Calculated properties

Within HSE03, InSbGeTe4 (R3m, #160) is found to have a calculated VBM–CBM gap of 0.35 eV.